Calculated properties

| crystal | symmetry | lab value | functional | remark | heat of formation [eV per atom] |
|---|---|---|---|---|---|
| Al3Ga4N4As3 | Imm2 | - | MACE-MPA-0 (machine-learned potential) | doubtful: it relaxed to a cell whose proportions differ from the given one's by over 8% | -0.41 |
| BiSb3S3 | R-3m | - | r²SCAN+D3(BJ) | - | -0.27 |
| Ba2HgAs2 | Cmc21 | - | r²SCAN+D3(BJ) | doubtful: it includes the strain energy of another functional's geometry | -1.09 |
| Ag2Cu5 | R-3m | - | r²SCAN+D4 | - | 0.11 |
| MoPdTe4 | P21/c | - | SevenNet-0 (machine-learned potential) | - | -0.20 |
| Ti2NbGe2 | P4/mbm | - | MACE-MPA-0 (machine-learned potential) | - | -0.64 |
| Sr3Ta2TiO9 | P-3m1 | - | mBEEF | - | -3.22 |
| Ba2MgCd4Al3 | P-4m2 | - | optPBE-vdW | - | -0.26 |
| PrPtPdIn | P63mc | - | MACE-MPA-0 (machine-learned potential) | - | -0.85 |
| Cu2In3Au2 | C2/m | - | PBEsol | - | -0.04 |
| ZrTiFe7 | Cm | - | PBEsol | - | -0.18 |
| PdNi3Si2 | P-6m2 | - | RPA@r²SCAN | - | -0.35 |
| MgPb2 | Pnma | - | PET-OMat-S (machine-learned potential) | - | -0.03 |
| LaAuSb | P63/mmc | - | PET-MAD-S 1.6 (machine-learned potential) | - | -1.09 |
| Zr4NbN5 | R-3m | - | r²SCAN | - | -1.83 |
| AgCuIn2Te4 | I-4 | - | PET-OMat-S+D3(BJ) (machine-learned potential) | - | -0.19 |
| Cs2SiF2Br2Cl2 | Fmmm | - | r²SCAN | - | -2.22 |
| Zn3SeTe2 | I-4m2 | - | LDA | - | -0.34 |
| ordered Ge0.375Si0.625C | P3m1 | - | OFR2 | doubtful: it includes the strain energy of another functional's geometry | 0.49 |
| YLuBi2 | P4/mmm | - | PBEsol | - | -0.86 |
| Fe2N | P-3m1 | Fe2N (ζ orthorhombic, Pbcn): formation enthalpy = -0.9 kcal/mol | PBEsol | doubtful | -0.06 |
| Nb5Se3S | Cm | - | r²SCAN | - | -0.86 |
| Co6Ga5Al | Cmmm | - | PBEsol | - | -0.38 |
| Zr2AlC MAX phase | P63/mmc | - | HSE06 | - | -0.80 |